{"compound": "4H-SiC", "space_group": "P63mc", "system": "As on Si's site next to Cl on C's site, on the hexagonal site of C and the hexagonal site of Si, net spin 0 μB at charge 0 and 1 μB at charge -1", "method": "HISS", "remark": "depends on the cell's size; such values missed their lab check", "lattice relaxation energy in charge state 0, starting from the relaxed structure of charge state -1 [eV]": 0.78, "Huang–Rhys factor S for relaxation in charge state 0 from the geometry of charge state -1": 13, "ħΩ (charge 0, 0/-1 configuration coordinate) [meV]": 56, "lattice relaxation energy in charge state -1, starting from the relaxed structure of charge state 0 [eV]": 0.54, "Huang–Rhys factor S for relaxation in charge state -1 from the geometry of charge state 0": 10, "ħΩ (charge -1, 0/-1 configuration coordinate) [meV]": 49}
{"compound": "monoclinic HfO₂", "space_group": "P2₁/c, No. 14", "system": "magnesium-titanium pair (MgHf–TiHf), spin-polarized, total moment 0 μB at charge state -2 and 1 μB at charge state -3", "method": "r²SCAN", "remark": "the pair isn't bound at some charges; such values missed their lab check", "lattice relaxation energy in charge state -2, starting from the relaxed structure of charge state -3 [eV]": 0.93, "Huang–Rhys factor S for relaxation in charge state -2 from the geometry of charge state -3": 16, "ħΩ (charge -2, -2/-3 configuration coordinate) [meV]": 50, "lattice relaxation energy in charge state -3, starting from the relaxed structure of charge state -2 [eV]": 0.88, "Huang–Rhys factor S for relaxation in charge state -3 from the geometry of charge state -2": 16, "ħΩ (charge -3, -2/-3 configuration coordinate) [meV]": 48}
{"compound": "diamond cubic Si", "space_group": "Fd-3m, No. 227", "system": "carbon-fluorine pair (C_Si–Fᵢ), spin-polarized, total moment 0 μB at charge state +1 and 1 μB at charge state 0", "method": "r²SCAN", "remark": "one charge is never the lowest (negative U); such values missed their lab check", "lattice relaxation energy in charge state +1, starting from the relaxed structure of charge state 0 [eV]": 0.17, "Huang–Rhys factor S for relaxation in charge state +1 from the geometry of charge state 0": 5.3, "ħΩ (charge +1, +1/0 configuration coordinate) [meV]": 32, "ħΩ (charge 0, +1/0 configuration coordinate) [meV]": 21, "emission bandwidth at 0 K for hole capture by a center of charge 0 [eV]": 0.20}